{"compound": "Hf2VN3", "space_group": "Immm", "system": "spins alternating (110) planes", "method": "r2SCAN", "net magnetic moment μ [Bohr magnetons per atom]": 0.00}
{"compound": "SnGeBi4Te8", "system": "2D sheet, +3.6% biaxial strain in its plane", "method": "r2SCAN", "theoretical minimum vertical band gap [eV]": 0.992}
{"compound": "ZnIn2S4", "space_group": "I-4", "method": "PBEsol", "elastic constant C13 [GPa]": 27.18, "elastic constant C33 [GPa]": 54.25, "elastic constant C44 [GPa]": 27.48, "VRH Poisson's ratio": 0.267, "longitudinal wave velocity of the polycrystalline aggregate [km/s]": 3.835, "transverse sound velocity v_t of the polycrystalline aggregate [km/s]": 2.162}
{"compound": "Ni4GeSi3", "space_group": "Pm", "method": "PET-OMat-S (machine-learned potential)", "remark": "without LO-TO splitting", "highest phonon wavenumber at q = 0 (without LO–TO splitting) [cm⁻¹]": 391}
{"compound": "CaV4O7", "space_group": "C2/c", "method": "PBE+U", "largest single-site spin moment (m_max) [μ_B]": 1.950}
{"compound": "ZrSc2BaO6", "space_group": "#123", "method": "PBE", "remark": "doubtful: it includes the strain energy of another functional's geometry", "enthalpy of formation [eV atom⁻¹]": -2.89}
{"compound": "TiSnS3Se", "space_group": "P3m1", "system": "-4.5% biaxial strain in the (0001) plane", "method": "LDA", "volume per atom [A^3/atom]": 19.2}
{"compound": "VTaN", "space_group": "#129", "method": "PBEsol", "volume per atom [A^3/atom]": 11.4}